Relaxed structures from a DFT study of Co on Ta's site at the 1/2⟨111⟩ edge dislocation in Ta (Im-3m)

They can include metastable forms and reference structures, such as a clean host or a free molecule. Learned potentials proposed many of the starting structures, and made any amorphous part.

The defect in the perfect supercell (CoTa215), relaxed in PBEsol with the first 40 atoms held:
216
Lattice="22.7373 0 0 11.3687 20.8855 4.0194 0 0 8.0389" pbc="T T T"
Ta 14.211 0 0
Ta 15.158 0 2.68
Ta 15.158 9.283 2.68
Ta 9.474 13.924 2.68
Ta 12.316 13.924 2.68
Ta 15.158 13.924 2.68
Ta 18 13.924 2.68
Ta 14.211 2.321 4.019
Ta 14.211 6.962 4.019
Ta 14.211 11.603 4.019
Ta 22.737 16.244 4.019
Ta 25.58 16.244 4.019
Ta 28.422 16.244 4.019
Ta 13.263 0 5.359
Ta 13.263 9.283 5.359
Ta 10.421 13.924 5.359
Ta 13.263 13.924 5.359
Ta 16.106 13.924 5.359
Ta 18.948 13.924 5.359
Ta 24.632 18.565 5.359
Ta 27.474 18.565 5.359
Ta 12.316 11.603 6.699
Ta 15.158 11.603 6.699
Ta 20.843 16.244 6.699
Ta 23.685 16.244 6.699
Ta 26.527 16.244 6.699
Ta 29.369 16.244 6.699
Ta 14.211 9.283 8.039
Ta 11.369 13.924 8.039
Ta 14.211 13.924 8.039
Ta 17.053 13.924 8.039
Ta 25.58 18.565 8.039
Ta 13.263 11.603 9.379
Ta 16.106 11.603 9.379
Ta 21.79 16.244 9.379
Ta 24.632 16.244 9.379
Ta 27.474 16.244 9.379
Ta 30.316 16.244 9.379
Ta 23.685 18.565 10.719
Ta 26.527 18.565 10.719
Ta 17.057 0.003 0.001
Ta 19.903 0.007 0.001
Ta 4.74 2.318 1.348
Ta 7.566 2.329 1.333
Ta 10.414 2.322 1.337
Ta 13.263 2.322 1.338
Ta 16.11 2.321 1.341
Ta 18.958 2.327 1.342
Ta 21.813 2.334 1.34
Ta 1.92 2.381 1.314
Ta 21.812 6.95 1.339
Ta 4.739 6.96 1.343
Ta 16.11 6.961 1.341
Ta 18.958 6.957 1.342
Ta 3.769 4.641 2.629
Ta 0.956 0.026 2.674
Ta 3.783 0.021 2.679
Ta 6.632 0.001 2.686
Ta 9.47 0.002 2.68
Ta 12.314 0.002 2.679
Ta 18.006 0.004 2.679
Ta 20.851 0.006 2.678
Ta 6.616 4.64 2.659
Ta 9.465 4.641 2.672
Ta 12.312 4.641 2.678
Ta 15.16 4.642 2.679
Ta 18.012 4.642 2.684
Ta 20.864 4.641 2.678
Ta 23.691 4.64 2.703
Ta 6.631 9.281 2.684
Ta 9.47 9.281 2.68
Ta 12.313 9.281 2.679
Ta 18.006 9.28 2.679
Ta 20.851 9.277 2.677
Ta 23.696 9.253 2.672
Ta 26.524 9.261 2.677
Ta 20.843 13.923 2.679
Ta 23.687 13.919 2.68
Ta 26.526 13.918 2.679
Ta 29.367 13.92 2.681
Ta 2.842 2.344 4.021
Ta 5.667 2.336 4.021
Ta 8.513 2.325 4.016
Ta 11.363 2.323 4.018
Ta 17.059 2.323 4.021
Ta 19.909 2.325 4.023
Ta 22.754 2.336 4.02
Ta 5.667 6.947 4.018
Ta 22.755 6.947 4.018
Ta 25.58 6.939 4.018
Ta 8.513 6.957 4.016
Ta 11.362 6.959 4.018
Ta 17.059 6.96 4.021
Ta 19.909 6.958 4.022
Ta 8.521 11.599 4.02
Ta 11.366 11.602 4.02
Ta 17.055 11.602 4.019
Ta 19.899 11.599 4.019
Ta 22.74 11.596 4.015
Ta 25.58 11.589 4.019
Ta 28.418 11.596 4.022
Ta 11.37 16.249 4.018
Ta 17.05 16.249 4.02
Ta 19.894 16.246 4.02
Ta 31.264 16.246 4.019
Ta 14.21 16.251 4.019
Ta 4.731 4.643 5.336
Ta 1.898 0.021 5.362
Ta 4.726 0.029 5.367
Ta 7.571 0.005 5.361
Ta 10.416 0.003 5.359
Ta 16.108 0.002 5.359
Ta 18.951 0.002 5.359
Ta 21.791 0.001 5.355
Ta 7.557 4.641 5.361
Ta 10.41 4.64 5.354
Ta 13.262 4.641 5.359
Ta 16.11 4.642 5.361
Ta 18.957 4.642 5.367
Ta 21.806 4.642 5.38
Ta 24.654 4.642 5.41
Ta 7.571 9.276 5.36
Ta 10.415 9.278 5.36
Ta 16.108 9.281 5.36
Ta 18.951 9.281 5.359
Ta 21.79 9.281 5.353
Ta 24.639 9.261 5.36
Ta 27.466 9.257 5.364
Ta 7.579 13.923 5.36
Ta 21.792 13.921 5.358
Ta 24.633 13.918 5.36
Ta 27.474 13.918 5.359
Ta 10.425 18.572 5.358
Ta 13.265 18.579 5.359
Ta 16.103 18.577 5.361
Ta 18.945 18.567 5.362
Ta 21.788 18.566 5.36
Ta 30.319 18.567 5.359
Ta 6.61 2.333 6.7
Ta 9.463 2.325 6.697
Ta 12.312 2.322 6.698
Ta 15.159 2.322 6.7
Ta 18.009 2.323 6.702
Ta 20.857 2.33 6.707
Ta 23.682 2.323 6.694
Ta 3.764 2.385 6.73
Ta 3.764 6.902 6.725
Ta 6.609 6.948 6.698
Ta 9.463 6.955 6.697
Ta 12.312 6.961 6.698
Ta 15.159 6.961 6.701
Ta 18.008 6.961 6.702
Ta 20.856 6.954 6.706
Ta 23.682 6.963 6.691
Ta 6.628 11.596 6.7
Ta 9.471 11.601 6.699
Ta 18.002 11.602 6.699
Ta 20.845 11.601 6.697
Ta 23.688 11.591 6.697
Ta 26.526 11.589 6.699
Ta 9.474 16.245 6.699
Ta 12.316 16.25 6.699
Ta 17.999 16.247 6.701
Ta 15.157 16.25 6.698
Ta 0.01 0.017 8.04
Ta 2.841 0.028 8.04
Ta 5.672 0.017 8.038
Ta 8.519 0.006 8.039
Ta 11.365 0.002 8.038
Co 2.842 4.64 8.039
Ta 5.612 4.639 8.033
Ta 8.499 4.64 8.035
Ta 11.361 4.641 8.035
Ta 14.211 4.641 8.039
Ta 17.061 4.642 8.042
Ta 19.922 4.642 8.043
Ta 22.809 4.643 8.045
Ta 5.674 9.265 8.037
Ta 8.518 9.275 8.037
Ta 11.365 9.28 8.038
Ta 17.056 9.28 8.04
Ta 19.903 9.277 8.039
Ta 22.749 9.265 8.04
Ta 25.58 9.254 8.038
Ta 8.526 13.922 8.04
Ta 19.896 13.922 8.038
Ta 22.74 13.919 8.038
Ta 25.58 13.917 8.039
Ta 28.421 13.919 8.04
Ta 11.372 18.572 8.036
Ta 14.211 18.579 8.039
Ta 17.05 18.572 8.043
Ta 19.891 18.569 8.04
Ta 22.736 18.565 8.04
Ta 28.424 18.566 8.038
Ta 31.269 18.569 8.039
Ta 24.658 6.898 9.348
Ta 7.564 6.953 9.371
Ta 10.413 6.959 9.376
Ta 13.263 6.96 9.378
Ta 7.577 11.601 9.378
Ta 10.42 11.602 9.379
Ta 18.951 11.601 9.379
Ta 21.795 11.596 9.376
Ta 24.634 11.589 9.378
Ta 27.473 11.591 9.38
Ta 10.423 16.247 9.377
Ta 16.104 16.249 9.379
Ta 18.947 16.245 9.38
Ta 13.264 16.25 9.379
Ta 12.318 18.577 10.717
Ta 15.156 18.579 10.719
Ta 17.995 18.572 10.722
Ta 20.839 18.567 10.719
Ta 29.37 18.566 10.718
Ta 32.213 18.567 10.719
